As• site back-bonded to two Ga and one As, near the interface of Al2O3 grown on As-terminated GaAs(001), 1.2 Å into the GaAs from interface 1, the upper As-terminated (001) face of GaAs against Al2O3, total charge 0, reaction: among the atoms of As• + HCl, a step that breaks Cl-H and forms As-H
functional: LC-ωPBE
remark: one path at one site in one model; a more direct path may be much lower; not checked against measurements
energy of the transition state relative to the neutral passivated site alone and a free H atom: -0.97 eV